Simulation summary

crystal & case & method & remark & result \\
\hline
V_O near the orthorhombic Hf0.5Zr0.5O2(100)/amorphous Al2O3 interface & 5.9 Å into the orthorhombic Hf0.5Zr0.5O2 from interface 1, total charge 0, reaction: among the atoms of the O vacancy + H2, a step that breaks Zr-H and Hf-H and forms Hf-H & HSE06 & one path at one site in one model; the start was held apart, and is no minimum; not checked against measurements & energy of the initial state relative to the neutral site alone and H2 in the gas -0.26 eV \\
am-In2O3 & O atom (neighbours In at 2.07 Å (which has 5 O), In at 2.14 Å (5 O), In at 2.16 Å (6 O)), defect-free, quenched sample 7, 1 eV broadening, energy scale calibrated to ZnO's measured peak & r2SCAN with half a core hole & not checked against measurements; a learned potential made the glass & peak cross-section of the O K-edge absorption (1st of 2 peaks) 1.22 Mb; peak cross-section of the O K-edge absorption (2nd of 2 peaks) 0.54 Mb \\
(111)-oriented polar orthorhombic HfO2 (space group Pca2_1) between short-circuited (0001)-oriented ruthenium electrodes & 6 cation planes thick, hcp Ru strained to fit the film, abrupt single-domain model, polarization counted from cubic fluorite, with 1/2 H added for each outermost cation at its top interface, polarized away from the top interface & TASK on r2SCAN+rVV10 geometries & the same calculation in HSE06 missed its lab check & electron barrier (interface that the polarization points away from) 2.82 eV; electron barrier (interface that the polarization points toward) 2.85 eV; hole barrier (interface that the polarization points away from) 3.00 eV; hole barrier (interface that the polarization points toward) 2.96 eV \\
bare (10-10) face of GaN & C atom (bonded to H, N and C; one of 2 alike) of intact adsorbed pyridine, coverage 1.01 per nm² & HSE06 ΔSCF on r2SCAN+rVV10 geometries & not checked against measurements; less sure, as electrons probably drifted into a level that the hole pulls down & core-level C 1s binding-energy shift (relative to C bonded to H, N and C in gaseous pyridine) 0.10 eV \\